Computed values

Ga$_2$TeSe, freestanding sheet, under an in-plane biaxial strain of +1%
functional: PBEsol
remark: doubtful
ionization potential (IP): 5.53 eV